Simulation summary

Calculations on Hf(MeCp)2Me(OMe) adsorbed on amorphous SiO2 with 4.1 F per nm² (coverage 0.69 per nm², intact) with r2SCAN+rVV10 (remark: partly dissociated, with a bond stretched by over 18%; one small patch, and a learned potential made the glass; the surface is metastable, as it has a lower form) yield a d_min(Hf_ads-F_surf) of 2.20 Å, a d_min(O_ads-Si_surf) of 1.71 Å, a largest change in Hf-O bond length on adsorption of 0.410 Å, a largest change in Hf-C bond length on adsorption of -0.051 Å and a largest change in C-O bond length on adsorption of 0.047 Å. With r2SCAN+rVV10, we obtain for one Ga atom on free-standing monolayer 1H-MoS2 with a vacancy of one Mo and three of its S neighbours (cut from the upper face) (remark: not checked against measurements; leaving the opening costs more) an activation energy for penetration of the sheet from its lowest-energy site of 0.88 eV. With r2SCAN+rVV10, we obtain for one Sn atom on free-standing 1L 1H-MoS2 with a 21.8°-misoriented 5-7 tilt boundary with Mo-Mo bonds (remark: this method missed its lab check) an adsorption energy at the most stable site, relative to the isolated atom (positive = bound) of 3.54 eV, an energy of the transition state for crossing the sheet, with the free atom as zero of -0.67 eV, a formation energy at the most stable site, referenced to bulk Sn of -0.15 eV, an energy of the penetration transition state referenced to bulk Sn of 2.72 eV, a ΔE at the most stable site, relative to an adatom on the defect-free sheet of -2.35 eV and a transition-state energy of through-layer migration, adatom on the pristine layer as reference of 0.52 eV. Calculations on aqueous [Fe(NH3)5(H2O)]³⁺ (octahedral, doublet) with ωB97M-V/SMD//B3LYP-D4 with no outer waters yield a HOMO energy of -11.533 eV, an orbital energy of the possibly diffuse LUMO of -0.816 eV, a gas-to-solution transfer energy (continuum solvent model) of -1857.4 kJ/mol and a μ about the COM of 1.46 D. With RPBE + dilute-defect thermodynamics, we obtain for Ni2Si (Pnma, No. 62) (Ni excess of 0.2 at.%) (remark: the same calculation in r2SCAN missed its lab check on diffusion in compounds; a lower path may exist) a total effective barrier to diffusion via V_Si in the a direction at 300 °C, formation and migration included of 2.26 eV, a Q_eff ∥ a (300 °C, Ni antisite-vacancy pair, formation + migration) of 2.37 eV and a total effective activation energy along a for diffusion by vacancy pairs (divacancies) at 300 °C, formation plus migration of 2.21 eV. With ωB97M-V//ωB97X-D3(BJ), we obtain for the gas-phase dissociative ionization e⁻ + Ir(cod) → Ir⁺ + cod + 2 e⁻ (cod: 1,5-cyclooctadiene) (remark: not checked against measurements; far from the other functionals; includes a large, rough spin-orbit shift; a ground state's spin is unsure) a thermodynamic threshold energy at 0 K of 11.85 eV. With hybrid DFT (HSE06), we obtain for a Zn atom (bonded to 4 O at 1.93 to 2.21 Å; 0.9 Å into the amorphous HfO2 from the interface) in a stack of amorphous HfO2 on an amorphous InGa3Zn2O8 substrate (remark: one small model of the interface) an IAO atomic charge of zinc in the electronic ground state of 1.52 e. Calculations on the reaction TiNBr3* + H* → TiNBr2* + HBr* on N/Ti-terminated TiN(100) with r2SCAN+rVV10//rev-vdW-DF2 (remark: the same calculation in rev-vdW-DF2 missed its lab check; freeing the products takes more than this barrier; only an estimate, as no saddle converged; a reactant or product has no intact minimum) yield an activation energy relative to the separately adsorbed reactants of 1.65 eV.